Q: What does SevenNet-l3i5 (machine-learned potential) give for the (010) surface of Cu2SiS3 (Fdd2) (5.5 Å film)?
A: The surface energy σ is 0.3 J m⁻².

Q: What does MACE-MPA-0 (machine-learned potential) give for the (101) surface plane of Ta5Mo4Ni (#123) (9.4 Å thick layer)?
A: The surface energy σ is 3.1 J m⁻².

Q: What does r2SCAN+D3(BJ) give for the (010) surface plane of Hf2Se3 (#11) (7.3 Å thick layer)?
A: The surface energy σ is 1.0 J m⁻².

Task: estimate the r2SCAN+D3(BJ)-ATM result for the (11-20) surface plane of Y3Sb2Se (#164) (8.5 Å thick layer) (remark: doubtful: it includes the strain energy of another functional's geometry).
Answer: surface energy σ 1.2 J m⁻²

Q: What does r²SCAN give for the (010) surface plane of RbNbS3 (#36) (6.1 Å thick layer) (remark: doubtful: it includes the strain energy of another functional's geometry)?
A: The surface energy σ is 0.1 J m⁻².

Q: What does PBEsol give for the (100) surface of UAsTe (P4/nmm) (4.1 Å film)?
A: The surface energy σ is 0.9 J m⁻².

Q: What does PET-OMat-S (machine-learned potential) give for the (0001) surface of Rh3Ga2Al2 (R-3m) (20.2 Å film)?
A: The surface energy σ is 1.0 J m⁻².

Q: What does HSE06 give for the (100) surface plane of MgPtPd4 (#65) (7.8 Å thick layer) (remark: doubtful: it includes the strain energy of another functional's geometry)?
A: The surface energy σ is 1.5 J m⁻².